{"compound": "HfZr3VN5", "space_group": "I4mm", "system": "(110) surface, 6.7 Å film", "method": "DFT-HSE06", "remark": "not the ground state", "net magnetic moment μ [Bohr magnetons per atom]": 0.17}
{"compound": "Ti₅Co₃Al₂", "space_group": "P4/mmm, No. 123", "method": "PBEsol+SOC", "net magnetic moment μ [Bohr magnetons per atom]": 0.09}
{"compound": "CrSeBr", "space_group": "Pmmn", "system": "sheet, 2 layers", "method": "TASK", "net magnetic moment μ [Bohr magnetons per atom]": 1.00}
{"compound": "PuNiC₂", "space_group": "Amm2, No. 38", "system": "(010) surface plane, 9.0 Å thick film", "method": "DFT-HSE06", "net magnetic moment μ [Bohr magnetons per atom]": 1.35}
{"compound": "PbMn₂I₆", "space_group": "C2/m, No. 12", "system": "two-dimensional crystal, 2L", "method": "rVV10", "net magnetic moment μ [Bohr magnetons per atom]": 1.11}
{"compound": "RhPt₂Zn", "space_group": "R3̄m, No. 166", "system": "(101̄0) surface plane, 7.9 Å thick film", "method": "DFT-HSE06", "remark": "doubtful", "net magnetic moment μ [Bohr magnetons per atom]": 0.43}
{"compound": "KPrS₂", "space_group": "R3̄m, No. 166", "method": "LDA+U", "net magnetic moment μ [Bohr magnetons per atom]": 0.00}
{"compound": "Ir₂Ni₅Ga", "space_group": "Fmmm, No. 69", "system": "(110) surface plane, 4.2 Å thick film", "method": "DFT-PBEsol", "net magnetic moment μ [Bohr magnetons per atom]": 0.33}